Calculated properties

Calculations on the band of the symmetric Ge-H stretch of GeH2 bonded to Ge and Si (one mode per cell) at the reacting site after the step Ge2H6(g) → Ge2H5* + H* (at the two atoms of one dimer (bare Si and bare Si)) on Si(001)-(2×1) slab with the remaining surface sites passivated by hydrogen (computational cell 2.4 nm² in area) with rev-vdW-DF2 (remark: the product may have lower forms) yield a harmonic frequency of 2005 cm^-1. Calculations on an O atom (bonded to 3 Ga; 3.08 Å from the defect) at an O vacancy (charge 0; the missing O was bonded to 3 Ga; nearest metals Ga at 1.2 Å, Ga at 1.7 Å, Ga at 2.6 Å, Ga at 3.1 Å and Ga at 3.1 Å) in amorphous Ga-Zn-O with Ga:Zn = 5:1 with r2SCAN (remark: such values missed their lab check; a learned potential made the glass; includes a lasting rearrangement of the glass) yield a NQCC C_Q for ¹⁷O of 5.81 MHz and a quadrupolar asymmetry parameter η_Q of 0.36.